RuTi (space group Pm3̄m, no. 221), sodium dopant on a ruthenium site by r2SCAN -> Bader charge of Na 0.68 e, magnetic moment of Na 0 μB, relaxation volume 5.1 Å³, shortest Na-Ti distance 2.69 Å, shortest Na-Ru distance 3.07 Å
an extra Na atom in amorphous Ni60Nb40, relaxed from the largest voids, mean over sites by r2SCAN (remark: a learned potential made the glass) -> Bader charge of Na (at the easiest hop's saddle) 0.71 e, Bader volume of Na (at the easiest hop's saddle) 6.6 Å³, magnetic moment of Na (at the easiest hop's saddle) 0 μB, distance from Na to its nearest atom (at the easiest hop's saddle) 2.30 Å